Calculated properties

With DFT-PBEsol, we obtain for LiIn<sub>3</sub>Ga<sub>3</sub>Bi [P4mm] an electronic DOS in a window of about ±0.2 eV centered on the Fermi energy of 0.415 states/eV per atom. Calculations on In4TeSeS2 [Fmm2] with MACE-MPA-0 (machine-learned potential) (remark: without LO-TO splitting) yield a maximum zone-center phonon frequency (no LO-TO splitting) of 303 cm^-1. Calculations on low quartz (SiO<sub>2</sub>) (+1% uniaxial strain parallel to [0001]) with AM05 yield a strain energy E<sub>s</sub> of 0.410 meV atom⁻¹ and a uniaxial stress (tension positive) of 1.073 GPa. Calculations on NaHZnP2O7 [P-1] (+1.5% uniaxial strain along [100]) with DFT-PBE yield a CBM effective mass of 0.49 m₀.